| Compound | Space group | Theory | Remark | Mixing energy relative to CeO2 and CeS2 in the Fm-3m structure [meV per atom] |
|---|---|---|---|---|
| Ce4S5O3 | P-43m | SevenNet-0 (machine-learned potential) | doubtful: the cell and its end members may not have kept one structure | 331.5 |